Calculated properties

LaSn2Ge2 [P-3m1] by BEEF-vdW → volume per atom 27.9 Å³/atom
InAl3P3Sb [Pmm2], +3% isotropic strain within the (001) plane by HSE06 → volume per atom 24.4 Å³/atom
Ba4SSe3 [Pmmm] by r2SCAN → volume per atom 35.8 Å³/atom
VRh2Ni [P4/mmm] by GAM → volume per atom 13.1 Å³/atom
V2Sn [I4/mmm], -1% isotropic strain within the (100) plane by r2SCAN → volume per atom 15.5 Å³/atom
Sc2NbVO7 [Cm] by PET-OMat-S (machine-learned potential) → volume per atom 14.1 Å³/atom
W2SiP [P4mm] by HSEsol → volume per atom 13.6 Å³/atom
SrCa3Ge4 [Cm], ε_[100] = -1%, uniaxial by r2SCAN → volume per atom 25.6 Å³/atom
BaLaTe2 [R-3m], +2% isotropic strain within the (0001) plane by PBEsol → volume per atom 37.0 Å³/atom
NaKCl2 [R-3m] by PET-OMAD-S (machine-learned potential) → volume per atom 26.0 Å³/atom
Be5STe4 [R3m] by PBEsol → volume per atom 20.4 Å³/atom
Te4AsP3I4 [P3m1] by HSE06+D3 → volume per atom 29.9 Å³/atom
Cs3RbCu2P2 [Pm] by r2SCAN+SOC → volume per atom 32.2 Å³/atom
ZrNbGe2Sb2 [P4mm] by r2SCAN+D3(BJ) → volume per atom 19.8 Å³/atom
KClF [I4/mmm] by PBEsol → volume per atom 21.6 Å³/atom
Pb2Sn2S3Te [Pmmm] by HSE06 → volume per atom 27.6 Å³/atom
Si3GeC6 [Cm] by PET-MAD-S 1.6 (machine-learned potential) → volume per atom 10.1 Å³/atom
InGaNSb [P21/m] by PBEsol → volume per atom 18.9 Å³/atom
Mg2ScAu [P4mm] by PBEsol → volume per atom 20.1 Å³/atom
Rb2PbZnF6 [Fm-3m], external pressure of 5 GPa by BLYP → volume per atom 17.4 Å³/atom
Cs4Na2PAs [P-6m2] by r2SCAN+SOC → volume per atom 39.9 Å³/atom
SbGa2Al3As6 [P3m1] by r2SCAN → volume per atom 24.5 Å³/atom
BaLaNi2Bi2 [P-3m1] by r2SCAN → volume per atom 27.4 Å³/atom
Al5BiAs2Se3 [Pmm2] by MS1 → volume per atom 26.1 Å³/atom
YAuSO [Cm] by PBEsol → volume per atom 20.0 Å³/atom
RhTeS2 [C2/m], +2.4% biaxial strain in the (001) plane by r2SCAN+SOC → volume per atom 22.0 Å³/atom
AgTlGeF6 [P312] by r2SCAN+SOC → volume per atom 17.8 Å³/atom
GeSi2 [P-3m1], +1% isotropic strain within the (0001) plane by GFN1-xTB (tight binding) → volume per atom 23.1 Å³/atom
CdCl3 [C2] by HSE06 → volume per atom 36.8 Å³/atom
CaCuGeSi2 [I4mm] by MS2 → volume per atom 17.4 Å³/atom
PdIn6 [P4/mmm] by r2SCAN → volume per atom 24.5 Å³/atom
Cd2Zn3S2Te3 [R3m], at 1.5 GPa by HSE06 → volume per atom 26.8 Å³/atom